First-principles data

compound; symmetry; system; theory; HSE06 migration barrier of interstitial Cu along the lowest-energy path [eV]
Lu₂Ni₂O₇; Fd3̄m, no. 227; ion: Cu, by: interstitial, directions: 1; a search for hops corrected in HSE06 (with a learned potential, which alone relaxed some or all structures); 2.17
Y₅Ru₂O₁₂; C2/m, no. 12; ion: Cu, by: interstitial, directions: 1; a search for hops corrected in HSE06 (with a learned potential, which alone relaxed some or all structures); 2.10